Simulation summary

Formula	Space group	Functional	Remark	Mixing enthalpy with respect to Imm2 Hg5STe4 and Imm2 Cd5STe4 [meV/atom]
Cd3Hg2STe4	Cm	PBE+D3	doubtful: it includes the strain energy of another functional's geometry	5.607
Cd4HgSTe4	Imm2	PBEsol	-	12.34